Simulation summary

* tetragonal ThNI in P4/nmm: r2SCAN+rVV10 density-of-states mass of the electrons 1.06 mₑ, electron mass in the lightest direction 0.56 mₑ, electron mass in the heaviest direction 6.14 mₑ, electrons' distance to the next band at their edge 0.64 eV, density-of-states mass of the holes 5.04 mₑ, hole mass in the lightest direction 0.89 mₑ
* InSb2S4Cl in C2/m: r2SCAN+rVV10 density-of-states mass of the electrons 1.01 mₑ, electron mass in the lightest direction 0.19 mₑ, electron mass in the heaviest direction 2.20 mₑ, electrons' distance to the next band at their edge 0.29 eV, density-of-states mass of the holes 2.04 mₑ, hole mass in the lightest direction 0.94 mₑ
* hexagonal MnS in P6_3/mmc: r2SCAN+rVV10 density-of-states mass of the electrons 1.73 mₑ, electron mass in the lightest direction 0.70 mₑ, electron mass in the heaviest direction 0.99 mₑ, electrons' distance to the next band at their edge 0.33 eV, density-of-states mass of the holes 0.88 mₑ, hole mass in the lightest direction 0.55 mₑ
* monoclinic Sn2Cs2O3 in P2_1: r2SCAN+rVV10 density-of-states mass of the electrons 0.86 mₑ, electron mass in the lightest direction 0.50 mₑ, electron mass in the heaviest direction 0.98 mₑ, electrons' distance to the next band at their edge 0.12 eV, density-of-states mass of the holes 2.66 mₑ, hole mass in the lightest direction 1.01 mₑ
* monoclinic LaLi2SiN3 in C2/m: r2SCAN density-of-states mass of the electrons 2.02 mₑ, electron mass in the lightest direction 0.36 mₑ, electron mass in the heaviest direction 28.81 mₑ, electrons' distance to the next band at their edge 0.70 eV, density-of-states mass of the holes 1.34 mₑ, hole mass in the lightest direction 0.64 mₑ
* monoclinic Ga5Te6Cl3 in Pm: r2SCAN+rVV10 density-of-states mass of the electrons 1.05 mₑ, electron mass in the lightest direction 0.19 mₑ, electron mass in the heaviest direction 5.70 mₑ, electrons' distance to the next band at their edge 0.19 eV, density-of-states mass of the holes 2.87 mₑ, hole mass in the lightest direction 0.26 mₑ
* tetragonal ZnCN2 in I-42d: r2SCAN+D4 density-of-states mass of the electrons 0.77 mₑ, electrons' least distance to the next band, among the states near their edge 0.78 eV, electron mass in the lightest direction 0.76 mₑ, electron mass in the heaviest direction 0.81 mₑ, electrons' distance to the next band at their edge 0.89 eV, density-of-states mass of the holes 8.59 mₑ
* monoclinic InTe in C2/m: r2SCAN+rVV10 density-of-states mass of the electrons 0.25 mₑ, electron mass in the lightest direction 0.18 mₑ, electron mass in the heaviest direction 0.53 mₑ, electrons' distance to the next band at their edge 1.31 eV, density-of-states mass of the holes 1.29 mₑ, hole mass in the lightest direction 0.12 mₑ [lab value: InTe (tetragonal, I4/mcm): electron mass 0.09 m_e, hole mass 0.26 m_e]
* trigonal Bi4PbTe7 in P-3m1: r2SCAN density-of-states mass of the electrons 0.27 mₑ, electron mass in the lightest direction in r2SCAN 0.21 mₑ, electron mass in the heaviest direction in r2SCAN 1.06 mₑ, electrons' distance to the next band at their edge 0.26 eV, density-of-states mass of the holes 0.18 mₑ, hole mass in the lightest direction 0.12 mₑ [lab value: electron mass 0.29 m_e (298 K, effective carrier mass, strongly degenerate n-type, plasma-edge reflectivity)]
* CsLaCdTe3 in Cmcm: r2SCAN+rVV10 density-of-states mass of the electrons 1.01 mₑ, electron mass in the lightest direction 0.36 mₑ, electron mass in the heaviest direction 1.84 mₑ, electrons' distance to the next band at their edge 0.21 eV, density-of-states mass of the holes 1.07 mₑ, hole mass in the lightest direction 0.30 mₑ
* pyrargyrite (Ag3SbS3) in R3c: r2SCAN density-of-states mass of the electrons 0.94 mₑ, electron mass in the lightest direction 0.43 mₑ, electron mass in the heaviest direction 0.46 mₑ, electrons' distance to the next band at their edge 0.57 eV, density-of-states mass of the holes 0.55 mₑ, hole mass in the lightest direction 0.44 mₑ
* orthorhombic CaGeO3 in Imma: r2SCAN density-of-states mass of the electrons 0.43 mₑ, electron mass in the lightest direction 0.353 mₑ, electron mass in the heaviest direction 0.505 mₑ, electrons' distance to the next band at their edge 3.76 eV, density-of-states mass of the holes 4.042 mₑ, hole mass in the lightest direction 0.857 mₑ
* orthorhombic Ga3BO6 in Pnma: r2SCAN density-of-states mass of the electrons 0.34 mₑ, electron mass in the lightest direction 0.33 mₑ, electron mass in the heaviest direction 0.36 mₑ, electrons' distance to the next band at their edge 2.37 eV, density-of-states mass of the holes 9.87 mₑ, hole mass in the lightest direction 1.85 mₑ
* monoclinic Fe2Se3 in Cc: r2SCAN density-of-states mass of the electrons 6.479 mₑ, electron mass in the lightest direction 1.655 mₑ, electron mass in the heaviest direction 10.095 mₑ, electrons' distance to the next band at their edge 0.36 eV, density-of-states mass of the holes 2.316 mₑ, hole mass in the lightest direction 0.844 mₑ
* Rb2Sn2O3 in Pm-3m: r2SCAN+rVV10 density-of-states mass of the electrons 1.93 mₑ, electron mass in the lightest direction 0.64 mₑ, electron mass in the heaviest direction 0.64 mₑ, electrons' distance to the next band at their edge 0.86 eV, density-of-states mass of the holes 0.52 mₑ, hole mass in the lightest direction 0.56 mₑ
* monoclinic SbTeI in C2/m: r2SCAN density-of-states mass of the electrons 0.47 mₑ, electron mass in the lightest direction 0.20 mₑ, electron mass in the heaviest direction 0.76 mₑ, electrons' distance to the next band at their edge 0.84 eV, density-of-states mass of the holes in r2SCAN 1.16 mₑ, hole mass in the lightest direction 0.53 mₑ